[GGA-PBE] NaCl-type InAs: density of states within about 0.2 eV of the Fermi energy = 0.606 states/eV per atom, average Fermi velocity = 7.908 10⁵ m/s, shear modulus (VRH average) = 25.79 GPa, Hill-averaged Young's modulus = 67.89 GPa, elastic modulus C11 = 131.3 GPa, elastic modulus C12 = 26.74 GPa [lab value: InAs (F-43m): shear modulus = 28 GPa, Young's modulus = 74 GPa]
[GGA-PBEsol] ZrVSi2 (No. 31): density of states within about 0.2 eV of the Fermi energy = 0.668 states/eV per atom
[GGA-PBEsol] ordered Si0.5Ge0.5 (No. 166), constrained to the SiSn lattice: density of states within about 0.2 eV of the Fermi energy = 0.049 states/eV per atom, shear modulus (VRH average) = 37.89 GPa, Hill-averaged Young's modulus = 71.88 GPa, elastic modulus C11 = 81.09 GPa, elastic modulus C12 = 1.35 GPa, elastic modulus C13 = -7.78 GPa
[GGA-PBEsol] ordered CdS0.5Se0.5 (No. 123) (remark: doubtful): density of states within about 0.2 eV of the Fermi energy = 0.115 states/eV per atom
[LAK] Sr2TiFeO6 (No. 225) (remark: doubtful): density of states within about 0.2 eV of the Fermi energy = 0.141 states/eV per atom, spin polarization near the Fermi level = 98.46 %, largest single-site spin moment (m_max) = 3.599 μ_B
[DFT-LDA] Ru2Co3Al5 (No. 187): density of states within about 0.2 eV of the Fermi energy = 0.880 states/eV per atom, spin polarization near the Fermi level = -7.97 %, largest single-site spin moment (m_max) = 0.805 μ_B
[GGA-PBEsol] YNi (No. 221): density of states within about 0.2 eV of the Fermi energy = 0.637 states/eV per atom, average Fermi velocity = 6.483 10⁵ m/s, ΔE (vs. Pnma phase) = 65.85 meV/atom
[GGA-PBE] Mo2P3F3 (No. 65): density of states within about 0.2 eV of the Fermi energy = 0.404 states/eV per atom, shear modulus (VRH average) = 40.30 GPa, Hill-averaged Young's modulus = 105.9 GPa, Poisson's ratio (Voigt–Reuss–Hill average) = 0.314, polycrystalline P-wave velocity = 6.576 km/s, transverse elastic wave velocity in the polycrystal = 3.425 km/s